Compound	Symmetry	Case	Theory	Remark	Surface energy [J m⁻²]
PtCu3	Pm-3m	(111) surface, 8.5 Å film	PET-MAD-S 1.6 (machine-learned potential)	-	1.70
Zr2TiGeO8 (100)	Imm2, no. 44	9.9 Å film	DFT-r2SCAN	-	1.11
Pt4NiAu (110)	P4/mmm, no. 123	7.8 Å film	PET-OMat-S (machine-learned potential)	-	1.77
LaSn (001)	Cmcm, no. 63	13.2 Å film	SevenNet-l3i5 (machine-learned potential)	-	0.58
Ti3Ni2 (110)	P4/mmm, no. 123	4.2 Å film	AM05	doubtful: it includes the strain energy of another functional's geometry	2.01
Y3CoTe (110)	P2_1/m, no. 11	13.8 Å film	DFT-r2SCAN	doubtful: it includes the strain energy of another functional's geometry	1.16
Cr3CN (110)	Cmcm, no. 63	7.9 Å film	PET-OMat-S (machine-learned potential)	-	2.52
Zr8Au (001)	I4/mmm, no. 139	6.3 Å film	HSEsol	doubtful: it includes the strain energy of another functional's geometry	1.66
CdSnZn2Te4 (100)	C2/m, no. 12	13.7 Å film	PET-OMat-S (machine-learned potential)	-	0.11
Cu2Ge3O8	C2/m	(100) surface, 9.6 Å film	MACE-MPA-0 (machine-learned potential)	not the ground state	0.43
CaNi2O5 (100)	Pmmn, no. 59	8.9 Å film	N12	doubtful: it includes the strain energy of another functional's geometry	0.54
SrPdAs (11-20)	P6_3/mmc, no. 194	4.2 Å film	MACE-MPA-0 (machine-learned potential)	-	0.89
Ba3Ga2Ge2 (010)	Immm, no. 71	12.4 Å film	HSEsol	doubtful: it includes the strain energy of another functional's geometry	0.88
NbW (111)	Fd-3m, no. 227	14.8 Å film	PBEsol+SOC	-	3.21
Y2IrNi	P21/m	(100) surface, 5.2 Å film	DFT-HSE06	doubtful: it includes the strain energy of another functional's geometry	0.94
Cd4ZnS3Se2	Cm	(010) surface, 6.2 Å film	DFT-PBEsol	-	0.41